Compound & Symmetry & Case & Functional & Remark & Result \\
\hline
Ba$_{2}$CoAuN & P4/mmm, tetragonal & -1% (001) biaxial strain & vdW-DF-cx & - & N(E) within ~0.2 eV of E$_{F}$ 0.464 states/eV per atom \\
MoCd$_{6}$ & Fm$\bar{3}$m, cubic & - & SCAN+rVV10 & doubtful & N(E) within ~0.2 eV of E$_{F}$ 0.372 states/eV per atom; spin polarization near E$_{F}$ -68.15 %; highest spin magnetic moment among all atomic sites 0.261 μ_B \\